First-principles data

CH3CHCHC(ads) → CH2CHCHC(ads) + H(ads) on tetragonal MoSi2(110) (Mo/Si termination)
functional: rev-vdW-DF2
remark: not checked against measurements
energy of reaction with all species adsorbed separately: 0.39 eV

HCOOH* → HCO* + OH* step on chd-precovered Ru(0001) (1.3 chd nm⁻²), 1.59 nm² cell, chd: 1,3-cyclohexadiene
functional: rev-vdW-DF2
remark: not checked against measurements; an adsorbed state may be short-lived; the search may have missed a lower arrangement of the layer
energy of reaction with all species adsorbed separately: -0.57 eV

unpassivated Ta(110) surface, reaction MoOCl4 → MoOCl3* + Cl* (dissociative adsorption), cell cross-section 1.23 nm² parallel to the surface
functional: RPBE//r²SCAN+rVV10
remark: not checked against measurements; other bonds change too
overall reaction energy, from the separated reactants to the product: -6.05 eV

the reaction BHOC(CF3)(CHC(CF3)(O))* → BOC(CF3)(CHC(CF3)(O))* + H* on Rh(100)
functional: optB88-vdW//rev-vdW-DF2
remark: not checked against measurements
energy of reaction with all species adsorbed separately: -0.78 eV